otherwise H-covered Si(001)-(2×1) with SB steps (rebonded), reaction SiH4(g) → SiH3* + H* (dissociative adsorption) at two neighbouring rebonded atoms at a step's foot (bare Ge and bare Ge), 4.73 nm² simulation cell; r2SCAN+rVV10; transition-state interatomic distance of the Si–Ge bond made in the reaction 3.03 angstrom; transition-state interatomic distance of the H–Ge bond made in the reaction 1.96 angstrom; R(Si-H) in the transition-state geometry, bond broken 1.59 angstrom; lower bound on the TS imaginary frequency 82 cm⁻¹